Calculated properties

We ran SevenNet-0 (machine-learned potential) on Ti₄Mn₃Ir (space group No. 47) and found that its Debye temperature from elastic constants is 419.6 K.

When Ir₂ZnGa (space group No. 123) is calculated with PBEsol, the Debye temperature from elastic constants is 361.8 K.

We ran r2SCAN on MnP-type molybdenum monoarsenide (space group No. 62) and found that its Debye temperature from elastic constants is 414.6 K.

When In₃Ga₃P₂Sb₄ (space group No. 21) is calculated with MACE-MPA-0+D3(BJ) (machine-learned potential), the Debye temperature from elastic constants is 227.9 K.

We ran SevenNet-l3i5 (machine-learned potential) on YTiCu₃Pd₃ (space group No. 6) and found that its Debye temperature from elastic constants is 250.7 K.

We ran HSE06 on Rb₃K₂CuAsP (space group No. 160) and found that its Debye temperature from elastic constants is 171.1 K.

We ran r2SCAN on MgBeSnPbAs4 (space group I-4) and found that its Debye temperature from elastic constants is 267.0 K.

We ran MACE-MPA-0 (machine-learned potential) on Mg2PtS4 (space group Imma) and found that its Debye temperature from elastic constants is 271.1 K.

We ran PBEsol on TaCuZn₂ (space group No. 99) and found that its Debye temperature from elastic constants is 333.4 K.

When AlSiS₃ (space group No. 162) is calculated with PBEsol, the Debye temperature from elastic constants is 507.1 K.

We ran PBEsol on CuSnSbSe3 (space group P21/m) and found that its Debye temperature from elastic constants is 199.5 K.

When Au₃Ag₄Sn₂ (space group No. 12) is calculated with PBEsol, the Debye temperature from elastic constants is 176.2 K.

When rocksalt calcium telluride (space group No. 225) is calculated with HSE06, the Debye temperature from elastic constants is 251.9 K.

When Y₂ScIrGa₃Sn₂ (space group No. 38) is calculated with r2SCAN, the Debye temperature from elastic constants is 313.2 K.

We ran HSE06 on RbKN₆ (space group No. 97) and found that its Debye temperature from elastic constants is 265.1 K.

When Mo₂IrCo (space group No. 123) is calculated with PBEsol, the Debye temperature from elastic constants is 481.6 K.

We ran MACE-MPA-0 (machine-learned potential) on Y₄CuAg₃Se₈ (space group No. 156) and found that its Debye temperature from elastic constants is 195.0 K.

We ran HSE06 on RbKPtTe₂ (space group No. 44) and found that its Debye temperature from elastic constants is 138.3 K.

When V5Ir (space group Cmmm) is calculated with PBEsol, the Debye temperature from elastic constants is 438.8 K.

When HfTiSi₄ (space group No. 22) is calculated with PBEsol, the Debye temperature from elastic constants is 561.2 K.

We ran PET-OMat-S (machine-learned potential) on Fe₂Pt₃Ni₄ (space group No. 12) and found that its Debye temperature from elastic constants is 345.7 K.

When Cd₂Si₂PAs₃ (space group No. 5) is calculated with PBEsol, the Debye temperature from elastic constants is 311.5 K.

We ran PBEsol on CaZn₂Al₂ (space group No. 139) (remark: doubtful: it relaxed to a cell whose proportions differ from the given one's by over 8%) and found that its Debye temperature from elastic constants is 401.9 K.

We ran PET-MAD-S 1.6 (machine-learned potential) on BaSr₃Si₈ (space group No. 164) and found that its Debye temperature from elastic constants is 340.9 K.

We ran PET-OMAD-S (machine-learned potential) on Ta4Mo2Zn3Ga (space group Amm2) and found that its Debye temperature from elastic constants is 348.1 K.

We ran MACE-MPA-0 (machine-learned potential) on Mo2Pt4Ni3 (space group C2/m) and found that its Debye temperature from elastic constants is 368.2 K.

We ran PBEsol on YAgSSe (space group No. 166) and found that its Debye temperature from elastic constants is 218.5 K.

We ran SevenNet-l3i5 (machine-learned potential) on SiGeBi₆O₁₄ (space group No. 5) and found that its Debye temperature from elastic constants is 297.1 K.

We ran SevenNet-l3i5 (machine-learned potential) on NbMoAl2 (space group P4mm) and found that its Debye temperature from elastic constants is 387.9 K.

We ran PBEsol on PdPt₃Ge₂ (space group No. 26) and found that its Debye temperature from elastic constants is 197.3 K.

When Pd₄Pt₅ (space group No. 139) is calculated with PBEsol, the Debye temperature from elastic constants is 267.4 K.

When BaSr₂CaSb₂O (space group No. 107) is calculated with r2SCAN, the Debye temperature from elastic constants is 238.3 K.